CrAg3S4 (P-43m); MACE-MPA-0 (machine-learned potential); isotropic shear modulus μ (Hill approximation): 5.23 GPa; Young's modulus (Voigt–Reuss–Hill average): 14.22 GPa; elastic stiffness coefficient c11: 23.44 GPa; elastic stiffness coefficient c12: 13.68 GPa; elastic stiffness coefficient c44: 5.48 GPa; Poisson's ratio νH in the Hill approximation: 0.360
triclinic C10H8BrNO2S (P-1, #2); rVV10; isotropic shear modulus μ (Hill approximation): 4.06 GPa; Young's modulus (Voigt–Reuss–Hill average): 10.92 GPa; Poisson's ratio νH in the Hill approximation: 0.344
NbVN2 (Pmm2); SevenNet-0 (machine-learned potential); isotropic shear modulus μ (Hill approximation): 106.4 GPa; Young's modulus (Voigt–Reuss–Hill average): 285.9 GPa; Poisson's ratio νH in the Hill approximation: 0.344; longitudinal acoustic velocity (polycrystalline average): 7.974 km s⁻¹; isotropic aggregate VS: 3.890 km s⁻¹; θD from the mean sound velocity: 600.9 K
tetragonal ordered CdS0.5Se0.25Te0.25 (P-4m2, #115); PET-OMAD-S (machine-learned potential); isotropic shear modulus μ (Hill approximation): 14.63 GPa; Young's modulus (Voigt–Reuss–Hill average): 40.15 GPa; elastic stiffness coefficient c11: 79.29 GPa; elastic stiffness coefficient c12: 32.91 GPa; elastic stiffness coefficient c13: 45.92 GPa; elastic stiffness coefficient c33: 61.94 GPa
Cu2ScInO4 (R-3m); SevenNet-l3i5 (machine-learned potential); isotropic shear modulus μ (Hill approximation): 37.30 GPa; Young's modulus (Voigt–Reuss–Hill average): 101.8 GPa; elastic stiffness coefficient c11: 163.0 GPa; elastic stiffness coefficient c12: 70.60 GPa; elastic stiffness coefficient c13: 98.37 GPa; elastic stiffness coefficient c33: 348.9 GPa
Ti3HfNb2GeSi2 (Amm2); PET-MAD-S 1.6 (machine-learned potential); isotropic shear modulus μ (Hill approximation): 83.26 GPa; Young's modulus (Voigt–Reuss–Hill average): 211.4 GPa; Poisson's ratio νH in the Hill approximation: 0.269; longitudinal acoustic velocity (polycrystalline average): 6.078 km s⁻¹; isotropic aggregate VS: 3.414 km s⁻¹; θD from the mean sound velocity: 444.8 K
orthorhombic Sc2CoAs (Amm2, #38); MACE-MPA-0 (machine-learned potential); isotropic shear modulus μ (Hill approximation): 48.18 GPa; Young's modulus (Voigt–Reuss–Hill average): 124.4 GPa; Poisson's ratio νH in the Hill approximation: 0.291; longitudinal acoustic velocity (polycrystalline average): 5.545 km s⁻¹; isotropic aggregate VS: 3.009 km s⁻¹; θD from the mean sound velocity: 385.3 K
La2Zn5Al3 (P-4m2); PET-OMat-S (machine-learned potential); isotropic shear modulus μ (Hill approximation): 35.75 GPa; Young's modulus (Voigt–Reuss–Hill average): 91.43 GPa; elastic stiffness coefficient c11: 115.4 GPa; elastic stiffness coefficient c12: 34.08 GPa; elastic stiffness coefficient c13: 55.60 GPa; elastic stiffness coefficient c33: 98.48 GPa
cubic Pt3Pb7 (Im-3m, #229); MACE-MPA-0 (machine-learned potential); isotropic shear modulus μ (Hill approximation): 12.09 GPa; Young's modulus (Voigt–Reuss–Hill average): 34.12 GPa; elastic stiffness coefficient c11: 77.67 GPa; elastic stiffness coefficient c12: 57.10 GPa; elastic stiffness coefficient c44: 13.47 GPa; Poisson's ratio νH in the Hill approximation: 0.411
tetragonal ordered LaIr2Ge0.5Sn1.5 (P-4m2, #115); PET-MAD-S 1.6 (machine-learned potential); isotropic shear modulus μ (Hill approximation): 29.25 GPa; Young's modulus (Voigt–Reuss–Hill average): 81.27 GPa; elastic stiffness coefficient c11: 160.6 GPa; elastic stiffness coefficient c12: 85.74 GPa; elastic stiffness coefficient c13: 110.1 GPa; elastic stiffness coefficient c33: 178.0 GPa
Hf2Mn6B (Fm-3m); PET-OMat-S (machine-learned potential); isotropic shear modulus μ (Hill approximation): 41.77 GPa; Young's modulus (Voigt–Reuss–Hill average): 113.6 GPa; elastic stiffness coefficient c11: 174.0 GPa; elastic stiffness coefficient c12: 115.4 GPa; elastic stiffness coefficient c44: 52.95 GPa; Poisson's ratio νH in the Hill approximation: 0.360
rhombohedral Sc2V3Cu (R-3m, #166); PET-OMat-S (machine-learned potential); isotropic shear modulus μ (Hill approximation): 32.27 GPa; Young's modulus (Voigt–Reuss–Hill average): 86.60 GPa; elastic stiffness coefficient c11: 128.7 GPa; elastic stiffness coefficient c12: 82.03 GPa; elastic stiffness coefficient c13: 61.06 GPa; elastic stiffness coefficient c33: 154.5 GPa